Calculated properties

decomposition of adsorbed CH<sub>3</sub>C(O)<sub>2</sub>CHC(C)O to adsorbed CH<sub>3</sub>C(O)O and adsorbed CHC(C)O on the Ir(100) surface by harmonic transition-state theory on rev-vdW-DF2 (remark: this method missed its lab check on barriers) → log10(k<sub>1</sub>/s⁻¹), forward step, T = 200 °C 5.2, log10(k<sub>1</sub>/s⁻¹), forward step, T = 300 °C 6.8, log10(k<sub>1</sub>/s⁻¹), forward step, T = 400 °C 7.8, log10 of the site-normalized backward rate constant in s⁻¹ at unit coverages, 300 °C -1.2
gaseous SbH(iPr)2⁺, doublet, cation of: hydridodiisopropylantimony by ωB97X-D3(BJ) → zero-point vibrational energy (ZPVE) 5.306 eV
tetragonal MoSi<sub>2</sub> (molybdenum disilicide) in I4/mmm, No. 139, vacancy-assisted antimony migration, Si-site substitutional–vacancy pair, vacancy also on the Si site by optB86b-vdW on r²SCAN geometries (remark: the same calculation in r2SCAN missed its lab check; may not be converged with the cell's size) → activation energy for diffusion with a frozen-in vacancy concentration -0.01 eV
cubic Ga<sub>7</sub>AlAs<sub>8</sub> in F-43m, No. 216, substitutional strontium impurity at the gallium site, ordered-alloy host, Wyckoff position 24g, coordinated by 4 As atoms (mean bond length 2.46 Å) by HSE06 (remark: a further charge may be stable; not checked against measurements) → q<sub>max</sub> (stable charge states) 0.00 e, lowest stable charge state -1 e
F on N's site with added H near the interface of Al2O3 on GaN(0001), 0.4 Å from the Al<sub>2</sub>O<sub>3</sub>/Ga-face GaN(0001) interface (interface 1), on the GaN side by HISS (remark: one site in one model; not checked against measurements) → dissociation energy for release of a free H atom, defect charge q = +2 in both initial and final states 1.14 eV, dissociation energy for release of a free H atom, defect charge q = +1 in both initial and final states 3.06 eV, energy cost of removing the bound H as a free atom with the Fermi energy at the valence band edge E<sub>v</sub> of GaN 3.91 eV, energy released on binding a free H atom with the Fermi level in the middle of the GaN band gap 2.01 eV
a-InGaZnO (In:Ga:Zn = 2:3:1), In atom (bonded to 6 O; to 5 O without the defect; 3.56 Å from the defect) at an O vacancy with one H 2.5 Å away (charge -1; as H on metal; the missing O was bonded to 2 Ga and 1 Zn; the metals nearest to the vacant site are Ga at 1.4 Å, Zn at 1.6 Å, Ga at 2.9 Å, Ga at 3.4 Å and Zn at 3.4 Å) by r2SCAN (remark: not checked against measurements; a learned potential made the glass; metals trap two of the electrons, and in HSE06 such forms are almost never as stable as charge +1; without the cell's charged background, about 0.2 eV higher per unit of positive charge; with the core hole its sign may differ) → initial-state In 1s core-level binding energy shift relative to the In average in the defect-free film 0.02 eV, initial-state In 1s core-level shift (CLS) from the same atom's binding energy in the pristine structure 0.03 eV
Zr-doped 2H-MoTe<sub>2</sub> (P63/mmc) with 4.17% of Mo sites substituted (5.4×10²⁰ cm⁻³), bulk layered host, neutral dopants in periodic supercell geometry, lattice held at undoped r2SCAN+rVV10 values, site sym. mm2, w/o SOC by LAK on r²SCAN+rVV10 geometries (remark: not checked against measurements; another form is close in energy, and other methods may prefer it; the valence band edge is ill-defined) → shift on doping of the fourth-lowest level into which the valence band edge splits (minority spin) 0.312 eV, spectral weight of the fourth-lowest level into which the valence band edge splits (minority spin) 41 %
the reaction Mo(N(CH3)2)4* → Mo(CH3NCH2)(N(CH3)2)3* + H* on Mo(321) precovered with 3.0 N(CH3)2 per nm², 1.67 nm² cell by harmonic transition-state theory on rev-vdW-DF2 (remark: this method missed its lab check on clean surfaces' barriers; may be too fast, as any rise to the separated fragments isn't counted) → log10(k<sub>1</sub>/s⁻¹), forward step, T = 200 °C 9.2, log10(k<sub>1</sub>/s⁻¹), forward step, T = 300 °C 9.8, log10(k<sub>1</sub>/s⁻¹), forward step, T = 400 °C 10.3, base-10 logarithm of the reaction probability per incident gas molecule at 300 °C, if not blocked by the layer 0.0
amorphous-phase Si<sub>4</sub>O<sub>5</sub>N<sub>2</sub>, reaction Si-O + HBr → Si-Br + H-O of one molecule with one Si-O bond, one 1.64 Å bond screened for low saddle-point and product energies, nearest neighbours 3 O plus 1 N for the attacked Si and 2 Si for the leaving O, whose bond angle is 94° by rev-vdW-DF2 on r²SCAN+rVV10 geometries (remark: not checked against measurements; a learned potential made the glass) → energy of the molecular precursor state relative to the gas-phase molecule plus the empty glass -0.39 eV
cubic yttrium oxide, oxygen monovacancy complexed with a substitutional germanium impurity at the yttrium site, Y site (6 × O, 2.25–2.33 Å), q = -1 by r2SCAN (remark: such values missed their lab check, which had only other elements) → initial-state Y 3d core-level binding energy shift relative to the pristine crystal for an atom 3.0 Å from the defect center 0.02 eV, yttrium 3d initial-state core-level shift (CLS) in binding energy with respect to the pristine crystal, for the one atom with the lower value among 2 inequivalent types 3.1 Å from the center of the defect -0.14 eV, Y 3d BE shift vs. defect-free bulk in the initial-state approximation (single atom 3.1 Å from the defect centre, higher-valued of 2 environments at this distance) -0.06 eV, initial-state Y 3d core-level binding energy shift relative to the pristine crystal for an atom 3.6 Å from the defect center -0.25 eV, initial-state Y 3d core-level binding energy shift relative to the pristine crystal for an atom 3.7 Å from the defect center -0.19 eV, initial-state Y 3d core-level binding energy shift relative to the pristine crystal for an atom 4.1 Å from the defect center -0.63 eV
α-Al2O3 in R-3c, interstitial Ir, charge 0, spin 1/2, about C1 symmetry, nucleus: Al with 5 O at 1.80 to 2.02 Å, 2.4 Å from the atom with the most spin by HSE06 (remark: this charge is never the stable one; the sign means little, as η is near 1) → quadrupole coupling constant C<sub>Q</sub>(²⁷Al) 6.98 MHz, quadrupolar asymmetry parameter η<sub>Q</sub> 0.93
the transition state of the gas-phase protolysis W(CH3)6 + HI → W(CH3)5I + CH4, singlet path by ωB97X-D3(BJ) → r(H–C) for the bond being formed 1.83 Å, H–C Mayer bond order (forming bond) 0.11
gas-phase reaction SnCl<sub>4</sub> + HBr → SnBrCl<sub>3</sub> + HCl by PW6B95-D3(BJ)//ωB97X-D3(BJ) → enthalpy change of the reaction at 298 K -15.2 kJ/mol
hydroxyl-covered monoclinic HfO<sub>2</sub>(-111) with OH densities of 2.3 nm⁻² (terminal) and 2.3 nm⁻² (bridging), Ga atom (in C4H12GaN2; bonded to 2 N, and to 2 O of the surface) of the adsorbed product of the step O-H* + Ga(NMe2)3 → O-Ga(NMe2)2* + HNMe2, adsorption density 0.76 nm⁻² by r²SCAN on r²SCAN+rVV10 geometries (remark: the product may have lower forms) → Bader charge on Ga in the ground state 1.69 e, Bader charge on Ga in the core-hole state, including the charge of the hole 2.01 e, ΔN<sub>Bader</sub> of the adsorbate (core-hole state minus ground state, overestimates charge transfer) 0.32
gas-phase reaction TiCl<sub>4</sub> + CH<sub>3</sub>CH<sub>2</sub>OH → Ti(CH<sub>3</sub>CH<sub>2</sub>O)Cl<sub>3</sub> + HCl by PW6B95-D3(BJ)//ωB97X-D3(BJ) (remark: the same calculation in ωB97M-V missed its lab check on activation energies) → activation enthalpy at 298 K relative to the separated reactants on the singlet surface 15.6 kJ/mol
orthorhombic RhSi (rhodium silicide) in Pnma, No. 62, vacancy-assisted cobalt migration, Rh-site species + V_Rh pair, cell setting with b < a < c by r2SCAN (remark: not checked against measurements; an upper bound; activation energies built on it missed their lab check) → migration energy along [010] 2.72 eV, upper-bound migration barrier for diffusion in the (001) plane 3.17 eV, upper bound on the migration barrier for three-dimensional diffusion 3.41 eV, highest saddle-point energy for solute jumps, relative to the most stable solute–vacancy pair 2.68 eV
near-interface C interstitial in nitrided SiO<sub>2</sub>/4H-SiC on the polar faces, 0.6 Å into the amorphous SiO2 from interface 2, the C face, (000-1), of 4H-SiC against nitrided SiO2, bonded to 2 C at charge +2, bonded to 1 C + 3 Si at charge -2 by HSE06 (remark: one site in one model; the defect moves or rebonds away from this site; this method missed its lab check) → isotropic C-13 hyperfine coupling of the atom with the largest spin density, charge state +1 105.5 MHz
otherwise H-covered Si(111), band of the symmetric Si-H stretch of SiH2 bonded to Cl and Si (one mode per cell) at the reacting site after the step SiH2Cl2(g) → SiH2Cl* + Cl* (at two neighbouring top atoms (bare Si and bare Si)), 1.2 nm² cell by PBEsol (remark: not checked against measurements; the product may have lower forms; rough, from few k-points) → in-plane IR intensity per cell (x + y) 75 km/mol
InP in F-43m, recoiling In atom, bonded to 4 P, 144-atom cell at 0 K, kicked along [-1 -0.72 0.65], 11° from pointing at a bonded neighbour, on a line that passes 0.5 Å from the P atom 2.5 Å ahead, one trajectory after a recoil of 17.2 eV by r²SCAN molecular dynamics → kinetic energy of the primary knock-on atom at 7.21 fs 16.25 eV, kinetic energy of the primary knock-on atom at 11.57 fs 14.30 eV, kinetic energy of the primary knock-on atom at 16.29 fs 10.99 eV, kinetic energy of the primary knock-on atom at 23.48 fs 6.57 eV, kinetic energy of the primary knock-on atom at 33.38 fs 4.35 eV, kinetic energy of the primary knock-on atom at 50.12 fs 3.29 eV
hexagonal NbSi<sub>2</sub> (niobium disilicide) in P6<sub>2</sub>22, No. 180, free-standing (10-10) slab, 0.79 nm thick,, 11 atomic planes thick, silicon outermost on each side, initially 0.66 Å from the silicon plane beneath, conduction along [1-210] at 300 K by PBEsol on rescaled r²SCAN geometries (remark: not checked against measurements) → width-normalised Sharvin conductance G<sub>Sh</sub>/W 2.38 G₀/nm, ballistic Landauer conductance per cross-sectional area G/A 0.235 ×10¹⁵ S/m², per-area ballistic conductance ratio (G/A)/(G/A)_bulk 0.653, σ/σ<sub>bulk</sub> (same constant τ) 0.434
Al(CH3CH(CH2)CH3)2Cp adsorbed on Al/Cu-terminated η2-CuAl(001) (axes b < c < a) by detailed balance with unit sticking on rev-vdW-DF2 (remark: this method missed its lab check on binding energies; an adsorbate's ring lies on the surface, and has nearly left its metal) → log10 of the desorption rate constant in s⁻¹ at 200 °C 1.8, log10 of the desorption rate constant in s⁻¹ at 300 °C 5.1, log10 of the desorption rate constant in s⁻¹ at 400 °C 7.3
clean m-ZrO<sub>2</sub>(-111), Cl atom (in Cl3Ti; bonded to Ti, and to Zr of the surface) of the adsorbed product of the step TiCl3* → TiCl2* + Cl* (earlier: TiCl4 dissociates at its bond to Cl), adsorption density 0.75 nm⁻² by r²SCAN ΔSCF on r²SCAN+rVV10 geometries (remark: its lab check passed, but had no case like this; the product may have lower forms) → E<sub>B</sub>(Cl 2p3/2) (adsorbate-free surface E<sub>vac</sub> = 0, calibrated to one experimental line) 204.34 eV
interstitial O near the SiO<sub>2</sub>/Si(001) interface, 1.3 Å into the Si from interface 1, bonded to 2 Si at charge 0 by HSE06 (remark: one site in one model) → net spin magnetic moment in charge state 0 0.00 Bohr magnetons, distance from the O atom to its nearest bonded neighbor, Si, in the 0 charge state 1.612 Å, intrinsic atomic orbital (IAO) partial charge of O in charge state 0 -0.90 e
H-covered Ge(001)-2×1, reaction GeH3SiH3(g) + H* → SiH3* + GeH4(g) (exchange with a surface group; the molecule's Si atom gives one of its own H atoms to the leaving group, and takes the surface's) at a surface Ge atom, 2.56 nm² cell by ωB97M-V//r²SCAN+rVV10 with a CCSD(T) cluster correction (remark: not checked against measurements; a higher saddle may lie on the way; a lower path may exist) → E<sub>a</sub> from the adsorbed state 2.41 eV, E<sub>TS</sub> relative to separated reactants 1.91 eV, reverse activation barrier measured from the adsorbed final state 2.47 eV, overall energy barrier including desorption (largest rise from any state to a later one) 2.41 eV